Calculated properties

- clean W(110), O atom (in OH; bonded to H, and to 3 W of the surface) of the adsorbed product of the step H2O → OH* + H* (H2O dissociates at a bond to H), adsorbed at an areal density of 0.88/nm²: RPBE ΔSCF on r2SCAN+rVV10 geometries (remark: not checked against measurements; the product may have lower forms) E$_{B}$(O 1s) + Φ(adsorbate-free surface) − E$_{B}$(O 1s of O bonded to 2 H in gas-phase H$_{2}$O) -2.56 eV
- non-crystalline Ga-Zn oxide of metal composition Ga:Zn = 1:1, O atom (neighbours Ga at 1.82 Å (which has 4 O), Ga at 1.84 Å (4 O), Zn at 2.08 Å (4 O); 2.6 Å from the defect) at an O vacancy with one H 2.5 Å away (charge -1; as H on metal; the missing O was bonded to 1 Ga and 2 Zn; the metals nearest to the vacant site are Ga at 1.6 Å, Zn at 1.7 Å, Zn at 2.2 Å, Ga at 2.9 Å and Ga at 3.3 Å): HSE06 ΔSCF on r2SCAN geometries (remark: not checked against measurements; a learned potential made the glass; metals trap two of the electrons; without the cell's charged background, about 0.2 eV higher per unit of positive charge) O 1s core-level shift (CLS) from the mean O binding energy in the pristine film -0.20 eV
- amorphous Ga$_{2}$O$_{3}$ (a-Ga$_{2}$O$_{3}$), O atom (neighbours Ga at 1.82 Å (which has 5 O), Ga at 1.92 Å (5 O), Ga at 1.98 Å (5 O); 2.2 Å from the defect) at an O vacancy (charge 0; the missing O was bonded to 3 Ga; nearest metals Ga at 1.4 Å, Ga at 1.5 Å, Ga at 2.8 Å, Ga at 3.2 Å and Ga at 3.3 Å): r2SCAN ΔSCF (remark: not checked against measurements; a learned potential made the glass) O 1s core-level shift (CLS) from the mean O binding energy in the pristine film 0.41 eV
- amorphous Ga-Zn oxide (Ga:Zn = 1:2), O atom (neighbours Ga at 1.84 Å (which has 4 O), Zn at 1.96 Å (4 O), Zn at 2.02 Å (4 O), Ga at 2.12 Å (4 O); 2.95 Å from the defect) at an O vacancy holding one H (charge +1; as H on metal; the missing O was bonded to 2 Ga and 1 Zn; nearest metals Zn at 1.9 Å, Ga at 2.0 Å, Ga at 2.4 Å, Zn at 3.2 Å and Ga at 3.3 Å): HSE06 ΔSCF on r2SCAN geometries (remark: not checked against measurements; a learned potential made the glass; without the cell's charged background, about 0.2 eV higher per unit of positive charge) O 1s core-level shift (CLS) from the mean O binding energy in the pristine film 0.54 eV
- SiO$_{2}$/Al$_{0.25}$Ga$_{0.75}$N (polar faces), added O atom (bonded to 2 Al at 1.81 to 1.82 Å and 1 Ga at 1.94 Å; 1.0 Å into the Al0.25Ga0.75N from the interface at the N face (000-1) of Al0.25Ga0.75N) at an N dangling bond (backed by two Al and one Ga) with O in place of the N (charge 0; 1.0 Å into the Al0.25Ga0.75N from the interface at the N face (000-1) of Al0.25Ga0.75N) in a stack: PBEsol ΔSCF on HSE06 geometries (remark: atoms' shifts narrowly missed their lab check; one small model of the interface; includes this model's interface dipole) ΔE$_{B}$(O 1s) referenced to the average line position inside the a-SiO$_{2}$ layer without the defect -0.13 eV, initial-state contribution to the O 1s core-level shift relative to the mean line position inside defect-free amorphous SiO$_{2}$ 1.05 eV, final-state contribution to the O 1s core-level shift relative to the mean line inside defect-free amorphous SiO$_{2}$ -1.18 eV
- amorphous In-Ga-Zn oxide (In:Ga:Zn = 2:1:3), random atom, defect-free: LAK ΔSCF on r2SCAN geometries (remark: not checked against measurements; a learned potential made the glass) mean O 1s core-level binding-energy shift over the 5 sites bonded to 2 In, 1 Ga and 1 Zn (relative to the O mean in the defect-free film) 0.09 eV, ΔBE(O 1s) vs. the defect-free film's O mean, avg. of the 8 sites bonded to 2 In + 2 Zn -0.07 eV, ΔBE(O 1s) vs. the defect-free film's O mean, avg. of the 6 sites bonded to 3 In + 1 Zn -0.15 eV, mean O 1s core-level binding-energy shift over the 4 sites bonded to 1 In, 1 Ga and 1 Zn (relative to the O mean in the defect-free film) 0.07 eV, mean O 1s core-level binding-energy shift over the 11 sites bonded to 1 In, 1 Ga and 2 Zn (relative to the O mean in the defect-free film) 0.21 eV, ΔBE(O 1s) vs. the defect-free film's O mean, avg. of the 4 sites bonded to 1 In + 3 Zn -0.31 eV
- non-crystalline In-Zn oxide of metal composition In:Zn = 1:5, O atom (neighbours Zn at 1.91 Å (which has 4 O), In at 2.11 Å (5 O), In at 2.14 Å (5 O); 2.6 Å from the defect) at an O vacancy holding two H (charge 0; as two H on metals; the missing O was bonded to 4 Zn; nearest metals Zn at 1.7 Å, Zn at 2.0 Å, Zn at 2.1 Å, Zn at 2.6 Å and In at 3.1 Å): r2SCAN ΔSCF (remark: not checked against measurements; a learned potential made the glass) O 1s core-level shift (CLS) from the mean O binding energy in the pristine film 0.13 eV
- clean Cu(111), O atom (in C11H10Co2O5; bonded to C; O-C 1.14 Å) of the adsorbed product of the step CCTBA → CO* + C11H10Co2O5* (CCTBA dissociates at its Co-C bond), adsorbed at an areal density of 1.14/nm²: PBEsol ΔSCF on r2SCAN+rVV10 geometries (remark: not checked against measurements; the product may have lower forms; a charge-transfer final state, so the main line may lie higher) ΔE$_{B}$(O 1s) + Φ(adsorbate-free surface), relative to gaseous Co2(CO)6(HC≡CtBu), O bonded to C -1.51 eV
- SiO2 on Si(111), O atom (bonded to 2 Si at 1.63 to 1.66 Å with an angle of 137°; 3.3 Å from the defect's centre; 0.8 Å into the amorphous SiO2 from the interface) at interstitial H (charge 0; spin moment 1 μB; 2.0 Å into the amorphous SiO2 from the interface) in a stack: PBEsol ΔSCF on HSE06 geometries (remark: atoms' shifts narrowly missed their lab check; one small model of the interface; the mean of any spin-split line; a bond of the stack has broken) ΔE$_{B}$(O 1s) referenced to the average line position inside the a-SiO$_{2}$ layer without the defect -1.11 eV
- a-HfO$_{2}$/a-InGa$_{3}$Zn$_{2}$O$_{8}$ stack, O atom (bonded to 1 H at 0.97 Å, 1 Ga at 1.95 Å, 1 Hf at 2.25 Å and 1 In at 2.29 Å; bonded to the added H; 2.0 Å into the amorphous InGa3Zn2O8 from the interface) at a Ga vacancy with added 3 H (charge 0; 2.5 Å into the amorphous InGa3Zn2O8 from the interface) in a stack: r2SCAN ΔSCF on HSE06 geometries (remark: atoms' shifts narrowly missed their lab check; one small model of the interface) ΔE$_{B}$(O 1s) referenced to the average line position inside the a-InGa$_{3}$Zn$_{2}$O$_{8}$ layer without the defect 1.13 eV
- amorphous In-Ga oxide (In:Ga = 1:5), O atom (neighbours Ga at 1.88 Å (which has 5 O), Ga at 1.89 Å (5 O), Ga at 1.98 Å (4 O); 2.93 Å from the defect) at an O vacancy (charge 0; the missing O was bonded to 3 Ga; nearest metals Ga at 1.4 Å, Ga at 1.7 Å, Ga at 2.8 Å, Ga at 3.1 Å and Ga at 3.3 Å): r2SCAN ΔSCF (remark: not checked against measurements; a learned potential made the glass; includes a lasting rearrangement of the glass) O 1s core-level shift (CLS) from the mean O binding energy in the pristine film -1.10 eV
- non-crystalline In-Zn oxide of metal composition In:Zn = 2:1, O atom (neighbours Zn at 2.01 Å (which has 4 O), In at 2.03 Å (4 O), In at 2.17 Å (6 O), In at 2.23 Å (6 O); 3.92 Å from the defect) at an O vacancy (charge +2; the missing O was bonded to 3 In and 1 Zn; nearest metals In at 2.3 Å, Zn at 2.4 Å, In at 2.7 Å, In at 2.8 Å and In at 3.0 Å): HSE06 ΔSCF on r2SCAN geometries (remark: not checked against measurements; a learned potential made the glass; includes a lasting rearrangement of the glass; without the cell's charged background, about 0.2 eV higher per unit of positive charge) O 1s core-level shift (CLS) from the mean O binding energy in the pristine film 0.74 eV